First-principles data

DD-PBE0 on HSE06 geometries run on c-elemental silicon, complex of an Al substitutional and O at an interstitial site, charge 0, spin 1/2, about Cs symmetry, nucleus: Si with 4 Si at 2.31 to 2.36 Å, 2.31 Å from the atom with the most spin (remark: this charge is never the stable one; probably depends on the cell's size; sensitive to the k-mesh; rough, as it's sensitive to the k-mesh; the isotropic part lacks core polarization) finished: ²⁹Si isotropic hyperfine coupling constant = -2.40 MHz, silicon-29 dipolar hyperfine coupling constant (A∥ − A_iso)/2 = -4.11 MHz